[r2SCAN+U] monoclinic YCuO2 (space group No. 11): ⟨γ⟩_Wulff = 0.69 J m-2, fractional area of the dominant set of symmetry-equivalent faces on the Wulff polyhedron = 56 %, flatness of the Wulff polyhedron = 2.36, elongation of the equilibrium morphology = 1.47, equilibrium morphology sphericity = 0.75, E_f of a 5 nm nanoparticle = -2.514 eV per atom
[r2SCAN+U, scaled to measurement] orthorhombic BaZnOS (barium zinc oxysulfide) (space group No. 63): r2SCAN+U-derived photon energy of Mn(II) emission = 1.98 eV
[HSE06] monoclinic RbTaTeO6 (space group No. 13): calculated direct gap E_g^dir = 4.14 eV
[r2SCAN+rVV10] rhombohedral Bi2SF4 (space group No. 166): ΔE_f = -2.08 eV per atom
[r2SCAN] monoclinic Al4SiO8 (space group No. 14): compression modulus = 261 GPa; vs observed: Al4SiO8 (mullite, Pbam): bulk modulus 167.5 GPa (single crystal, 298 K, derived from single-crystal elastic constants, resonant ultrasound spectroscopy)
[r2SCAN] tetragonal NiCu6Ge (space group No. 123), (113) slab, non-spin-polarized: surface energy = 1.47 J m-2
[r2SCAN] CsSc4Se6 (space group C2/m): ΔE_f = -1.93 eV per atom
[the study of adsorption in HSE06+D4 (starting from r2SCAN's structures)] stannite CZGeSe, (101) slab: HSE06+D4 adsorption energy of sulfur = -0.70 eV
[r2SCAN+rVV10] orthorhombic Mg2ZnWN4 (space group No. 31): magnetization M = 0.00 μB/atom
[r2SCAN] Li3Ti8N12 (space group Cmmm): density = 4.27 g cm⁻³, energy relative to competing phases = 102 meV/atom, atomization energy per atom = 5.86 eV per atom, electronic DOS g(E_F) = 0.20 per eV per atom
[r2SCAN+rVV10] rhombohedral HgInAsSe (space group No. 160), (10-11) slab: surface energy = 0.59 J m-2
[r2SCAN+rVV10] tetragonal Zr2TiTe2 (space group No. 139): maximum magnetic moment on an individual atom = 1.30 Bohr magnetons, μ_0M = 0.00 T, magnitude of the spin polarization at the Fermi level = 0.00 %, E(lowest non-FM order) − E(FM) = -149 meV per magnetic atom
[r2SCAN] monoclinic Cu7RuV8O32 (space group No. 12), (001) slab: surface energy = 0.15 J m-2
[HSE06] monoclinic LiCuSiS3 (space group No. 9): calculated direct gap E_g^dir = 3.29 eV
[HSE06] tetragonal Sr2BeSbAs (space group No. 98): calculated direct gap E_g^dir = 0.55 eV
[r2SCAN] orthorhombic AcSnGe (space group No. 65), (061) slab: surface energy = 0.68 J m-2
[LDA] orthorhombic Zr5In7Al5Sn3 (space group No. 22), (010) slab: vacuum work function = 4.27 eV
[an optimally tuned hybrid with spin-orbit coupling] orthorhombic BaGe2O5 (barium digermanate) (space group No. 64): calculated band gap = 4.91 eV
[r2SCAN] tetragonal Zr2VMnGe2 (space group No. 115): average formation energy E_f for a vacancy set = 2.30 eV
[r2SCAN] monoclinic TaW5TcO21 (space group No. 4), non-spin-polarized: density = 6.47 g cm⁻³, atomization energy per atom = 6.30 eV per atom
[r2SCAN] MgNiIr5CdB2 (space group P2/m), (10-1) surface, no spin: surface energy = 2.08 J m-2
[r2SCAN] rhombohedral BaHfAs2 (space group No. 166): compression modulus = 69 GPa
[r2SCAN] tetragonal Zn4PSe2I (space group No. 121), (112) slab: surface energy = 0.44 J m-2
[r2SCAN] cubic LiNbPd16Zn8Al6 (space group No. 225): elastic shear modulus = 33 GPa, elastic modulus (E) = 92 GPa